DFT results

HSE06 on r2SCAN geometries predicts that a Ga atom (neighbours O at 1.82, 1.85, 1.90, 1.92 and 2.25 Å; nearest metal Ga at 2.82 Å; 4.59 Å from the defect) at an O vacancy (charge +1; the missing O was bonded to 3 Ga; nearest metals Ga at 1.9 Å, Ga at 2.2 Å, Ga at 2.6 Å, Ga at 2.7 Å and Ga at 2.9 Å) in Ga2O3 with an amorphous structure (remark: not checked against measurements; a learned potential made the glass; this method's Ga and In couplings were 30 to 70% too small in two measured radicals; the isotropic part lacks core polarization; this form is never the stable one in HSE06) has a ⁶⁹Ga isotropic HFC constant of 119 MHz, a gallium-69 principal hyperfine value of least magnitude of 114 MHz, a ⁶⁹Ga HFC tensor principal value of intermediate magnitude of 114 MHz and a ⁶⁹Ga hyperfine tensor eigenvalue of greatest magnitude of 127 MHz. LAK on r2SCAN geometries gives a Ga atom (neighbours O at 1.79, 1.82, 1.86 and 1.89 Å; nearest metal Zn at 2.78 Å; 2.76 Å from the defect) at interstitial H (charge 0; as H on metal; nearest metals Zn at 1.8 Å, Ga at 2.8 Å, Zn at 2.9 Å, Zn at 3.0 Å and Zn at 3.2 Å) in amorphous In-Ga-Zn oxide (In:Ga:Zn = 1:3:6) (remark: a learned potential made the glass; the structure isn't a minimum in HSE06; the isotropic part lacks core polarization; this form is never the stable one in HSE06) a ⁶⁹Ga isotropic HFC constant of -23.2 MHz, a gallium-69 principal hyperfine value of least magnitude of -22.4 MHz, a ⁶⁹Ga HFC tensor principal value of intermediate magnitude of -23.2 MHz and a ⁶⁹Ga hyperfine tensor eigenvalue of greatest magnitude of -23.9 MHz.